HSE06//r²SCAN+rVV10 run on restructured a-HfO2 with F after substituting 2 F for each of 5.0 O atoms per nm², reaction O(surface) + F2(g) → 2 F(surface) + 1/2 O2(g), 1.20 nm² supercell (remark: not checked against measurements; a rebuilt layer, which a real surface needn't reach; one patch of a glass that a learned potential made) finished: mean energy of reaction for building up this coverage from zero = -4.50 eV